First-principles data

D022 vanadium trialuminide
functional: r²SCAN
crystallographic density Dx: 3.79 g/cc
signed distance to the hull of all other phases (positive above): -108 meV per atom
cohesive energy: 4.20 eV/atom
density of states at the Fermi energy: 0.17 per eV per atom